Computed values

Mo3S4SeTe [Cm, No. 8], freestanding sheet, 1 monolayer by r2SCAN+D3(BJ) (remark: doubtful) → mh* (harmonic average over directions) 0.618 m_e
rutile germanium oxide, (100)-oriented surface, 6.6 Å thick by HSE06 → ionisation energy 9.7 eV